First-principles data

[r2SCAN+rVV10] Mo(110)-(2×1) with 0.5 ML of O in threefold hollow sites, surface Mo atom (bonded to H, O and 10 Mo; 1.2 Å below the adsorbate-free surface's top heavy atom) beside reacted B2H6 (split into B2H5 (on Mo and O) and H (on Mo)), adsorbed at an areal density of 0.89/nm² (remark: other products may be lower): Mo–H bond length = 1.94 Å, Mo–O bond length = 2.17 Å, shortest Mo–Mo bond length = 2.57 Å, longest Mo–Mo bond length = 3.24 Å